Simulation summary

1. HfNi3 [Pm-3m]: DFT-PBEsol bulk modulus B 201 GPa